MoPAs (space group Cmc2₁) / r2SCAN meta-GGA (remark: doubtful: it includes the strain energy of another functional's geometry) / enthalpy of formation: -0.43 eV/atom
L12 NiFe₃ (space group Pm3̄m) / GGA-PBEsol / enthalpy of formation: 0.05 eV/atom
MgGeP₂ (magnesium germanium diphosphide) (space group I4̄2d) / GGA-PBE (remark: doubtful: it includes the strain energy of another functional's geometry) / enthalpy of formation: -0.33 eV/atom
YSbO₄ (space group P2/c) / MACE-MPA-0+D3(BJ) (machine-learned potential) / enthalpy of formation: -2.64 eV/atom
Sn₂TiS₃Se₃ (space group R3), free-standing 2D crystal, 1 layer thick / PBE+D3(BJ) / enthalpy of formation: -0.56 eV/atom
Ga₆TeSe₅ (space group Cm), free-standing 2D crystal, 1 layer thick / SevenNet-l3i5+D3(BJ) (machine-learned potential) / enthalpy of formation: -0.46 eV/atom
Al₃Ga₂InSb₆ (space group C2) / GGA-PBE / enthalpy of formation: -0.15 eV/atom
PtZrSi (space group F4̄3m) / PET-OMat-S+D3(BJ) (machine-learned potential) / enthalpy of formation: -1.02 eV/atom
AlBN₂ (space group P3m1) / vdW-DF-cx (remark: doubtful: it includes the strain energy of another functional's geometry) / enthalpy of formation: -1.28 eV/atom
BVCGe (space group R3m) / DFT-LDA (remark: doubtful: it includes the strain energy of another functional's geometry) / enthalpy of formation: 0.16 eV/atom
AgCu₃O₂ (space group R3̄m) / GGA-PBE / enthalpy of formation: -0.37 eV/atom
In₁₂P₆As₃Bi₂Sb (space group P1) / r2SCAN meta-GGA (remark: doubtful: it includes the strain energy of another functional's geometry) / enthalpy of formation: -0.26 eV/atom
NiPdGe₂ (space group Pmn2₁) / GGA-PBE / enthalpy of formation: -0.34 eV/atom
Ge₂Sc₂Se₅ (space group P3̄m1) / rev-vdW-DF2 / enthalpy of formation: -1.04 eV/atom
Tl₃SbS₄ (space group I4̄3m) / PET-MAD-S 1.6 (machine-learned potential) / enthalpy of formation: -0.42 eV/atom
SO₃ (sulfuric anhydride) (space group R3̄c) / DFT-LDA / enthalpy of formation: -0.73 eV/atom; vs experimental value: SO3 (β, P21/c): formation enthalpy -454.5 kJ/mol (298 K)